r²SCAN run on Au₂Se₄SiZn in I4̄, No. 82 (remark: doubtful: the gap is so narrow that the bands may be inverted) finished: electron effective mass = 0.05 m_e